- TlHfS2Cl (P2_1/m, no. 11), (001) facet, 8.4 Å film: MS1 calculated energy band gap 1.96 eV
- HgZn2S2Se (R3m, no. 160): MACE-MPA-0 (machine-learned potential) K0 54 GPa
- Ba8Sb5Te (I-4, no. 82), neutral point defect V(Sb) (site 2 of 2), 28-atom cell: r2SCAN+SOC (remark: doubtful: the average over energy may be far from the value at the Fermi level itself, and can even change the other way) density of states within about 0.4 eV of the Fermi energy 0.106 states/eV per atom
- ScRu2P2 (I4/mmm), neutral Sc vacancy, 25-atom cell, from the pure elements: DFT-r2SCAN ΔEf 3.07 eV
- YFe2Ge2 (I4/mmm, no. 139): DFT-PBEsol density of states within about 0.4 eV of the Fermi energy 0.943 states/eV per atom, spin polarization near EF -40.62 %, maximum site-projected spin moment 0.640 μ_B
- Pt2AgIrCu4Al12 (Cm, no. 8): SevenNet-l3i5 (machine-learned potential) aggregate shear-wave velocity VS 1.973 km s⁻¹, θD from the mean sound velocity 264.6 K
- hexagonal ditantalum nitride (P-31m, no. 162), point defect Ge(Ta), 1 in 18: BEEF-vdW density of states within about 0.4 eV of the Fermi energy 0.368 states/eV per atom
- Co2AuSn (Pmmm, no. 47), under +1% of biaxial strain in the (100) plane ({110} on the underlying tetragonal axes): PBEsol+DMFT highest long-lived on-site d-electron moment in the paramagnetic (PM) phase 0.618 μ_B, highest instantaneous on-site magnetic moment of the d electrons 1.499 μ_B
- Be8Hf3Zr (Fmmm): DFT-HSE06 calculated energy band gap 0.00 eV
- Ta4Al5 (I4/mmm, no. 139), neutral point defect H(i), 27-atom cell, Ta-rich: GAM (remark: doubtful: it includes the strain energy of another functional's geometry) ΔEf 0.57 eV
- Ca2Rh3P (R-3m), Pd substituting for Rh, 1 in 12: SCAN+rVV10 (remark: doubtful: it includes the strain energy of another functional's geometry) substitution energy -0.22 eV
- stannite Cu2HgGeS4, point defect Re(Cu), 1 in 8: DFT-r2SCAN (remark: doubtful: the moment doesn't fit the electron count, so bands are partly filled on this k-mesh) calculated HOMO-LUMO energy gap ΔEHL 0.000 eV
- Rb2PdH4 (I4/mmm, no. 139), (100) facet, 9.0 Å film: AM05 E_vac − E_CBM 1.55 eV
- BiTeS (C2/m, no. 12), (110) facet, 4.1 Å film: DFT (LDA) (remark: doubtful: it includes the strain energy of another functional's geometry) γ_surf 0.32 J/m^2
- HfAgGe2 (P4/nmm), (100) surface, 7.7 Å film: DFT-PBEsol γ_surf 1.67 J/m^2
- Sc4Ir3 (R-3m, no. 166): DFT-HSE06 (remark: doubtful: it includes the strain energy of another functional's geometry) E_form -1.06 eV per atom
- ScHfAu4 (P4/mmm), (110) surface, 9.9 Å film: DFT-PBEsol γ_surf 1.38 J/m^2
- Ti3TaIn2 (P4/mmm, no. 123), (110) facet, 9.3 Å film: DFT-HSE06 (remark: doubtful: it includes the strain energy of another functional's geometry) γ_surf 1.88 J/m^2
- CaCo4As2, thin (100)-oriented layer, about 14 Å thick (on the ordered crystal's own axes), with P for the outermost As: DFT-PBEsol density of states within about 0.2 eV of the Fermi energy 1.020 states/eV per atom, spin polarization near EF -14.49 %, maximum site-projected spin moment 1.214 μ_B
- Y4SnPTe2 (P2/m, no. 10), point defect Se(Te) (site 1 of 2), 1 in 8: DFT-HSE06 substitution energy -0.45 eV
- WMo (Fd-3m, no. 227), (111) facet, 7.3 Å film: DFT (LDA) (remark: doubtful: it includes the strain energy of another functional's geometry) γ_surf 4.12 J/m^2
- Fe4Ni5PtCu2 (I4/mmm, no. 139): EAM (force field) K0 149 GPa
- Hf5MnSb2 (I4/mcm, no. 140), (101) facet, 12.2 Å film: DFT-r2SCAN (remark: doubtful: it includes the strain energy of another functional's geometry) γ_surf 1.70 J/m^2
- La2Ni3AgSi4 (P-4m2, no. 115), neutral point defect Ag(Si) (site 1 of 3), 30-atom cell, from the pure elements: DFT-PBEsol ΔEf 1.96 eV
- Y2Zn5Si (P2_1/m, no. 11), point defect Cu(Zn) (3-fold site), 1 in 20: DFT-r2SCAN density of states within about 0.4 eV of the Fermi energy 0.351 states/eV per atom
- ZrAu2Al2 (P4/nmm, no. 129): PET-OMat-S (machine-learned potential) elastic constant C44 38.06 GPa, Poisson's ratio (Hill) 0.395, polycrystalline longitudinal sound velocity 4.023 km s⁻¹, aggregate shear-wave velocity VS 1.677 km s⁻¹, θD from the mean sound velocity 213.6 K
- NaPSe3 (P-1), (100) surface, 5.9 Å film: DFT-PBEsol E_vac − E_CBM 4.12 eV
- MoCrC2 (P-3m1, no. 164), vanadium at the Cr position (site 1 of 2), 1 in 8: DFT-PBEsol substitution energy -0.52 eV
- AlB2-type yttrium diboride: LDA (VWN) density of states within about 0.4 eV of the Fermi energy 0.345 states/eV per atom
- Mg2HgSe3 (Cc, no. 9), (010) facet, 12.7 Å film: DFT-r2SCAN γ_surf 0.37 J/m^2
- NiCuGa4 (Fmmm, no. 69), point defect Zn(Ni), 1 in 4: DFT-r2SCAN doped-site bond distance d_avg, averaged over the 10 nearest neighbours 2.604 Å, atomic volume change ΔΩ/Ω0 2.306 %
- Ti4Co7Ge6 (Im-3m, no. 229), point defect Nb(Ti), 1 in 8: SG4 substitution energy 0.81 eV